First-principles data

1. Y5Fe2S2 [Cmcm]: r²SCAN mean Y Bader volume 18.8 Å3, mean Fe Bader volume 24.5 Å3, mean S Bader volume 27.8 Å3
2. V2CrB2 [P4/mbm]: r²SCAN elastic shear modulus 231 GPa, Young's modulus 536 GPa, Poisson's ratio 0.16, volumetric mass density 6.17 g/cc, bulk modulus (K) 264 GPa, Ranganathan–Ostoja-Starzewski anisotropy index 0.05
3. LaMgPt2Ge2 [P-3m1]: r²SCAN mean atomic volume 19.5 Å^3/atom
4. La2IrPdAs2O2 [P-4m2]: r²SCAN spectral width of the indefinite-permittivity range 0.76 eV, average imaginary part of the interband relative permittivity (800–2500 nm) 8.2
5. Y2Sc2Sn2C [I4/mmm]: r²SCAN CIELAB lightness L* 76, redness (a*) -2, CIELAB b* (+ yellow, − blue) 10, chroma C* 10
6. SO2Cl2 [Fdd2]: r2SCAN+rVV10 hole effective mass along the a axis 7.3 m_e, hole effective mass along c 9.2 m_e, m*h,b 15 m_e
7. Zr3Pt2AuAl3 [P-62m]: r²SCAN elastic modulus c11 233 GPa, elastic modulus c12 99.3 GPa, elastic modulus c13 134 GPa, elastic modulus c33 214 GPa, elastic modulus c44 88.5 GPa
8. C20H28CuN10O8 [P-1]: r2SCAN+rVV10 net magnetization 0.01 μB per atom
9. Bi2CoRuO8 [Cmmm]: r2SCAN+U bulk modulus 158 GPa
10. LaPdIn [P-62m]: r²SCAN electric field gradient Vzz at La 5.18 ×10²¹ V/m², quadrupole asymmetry parameter for lanthanum 0.56, unsigned quadrupole coupling constant (QCC) of La 25.8 MHz, highest pure quadrupole resonance frequency of lanthanum 5.35 MHz, electric field gradient Vzz at In 2.62 ×10²¹ V/m², quadrupole asymmetry parameter for indium 0.71
11. YRhBi2 [P4/nmm]: r2SCAN+rVV10 real part of the dielectric function at 633 nm -5.9, optical dielectric constant (imaginary part, 633 nm) 13
12. CuAlSiSe4 [I-4]: r²SCAN me* 0.95 m_e
13. ScRuRhIn [F-43m]: r²SCAN plasma frequency 4.87 eV, Fermi-surface rms average of vF 4.89 ×10⁵ m/s, ρλ 10.5 ×10⁻¹⁶ Ω m²
14. TiMnPt14 [P4/mmm]: r²SCAN unsigned on-site spin magnetic moment (Mn, w/ SOC) 4.02 μ_B
15. Mg2Co2Al [Immm]: r²SCAN product of resistivity and electron mean free path along the least favourable axis 33.0 ×10⁻¹⁶ Ω m²
16. Sr2NbMoO6 [C2/m]: r2SCAN+U Pugh's ratio B/G 2.48, speed of sound (longitudinal) 6.69 km/s, transverse speed of sound 3.42 km/s, Debye sound velocity vD 3.84 km/s, Debye temperature θD 484 K, minimum lattice thermal conductivity 1.4 W/mK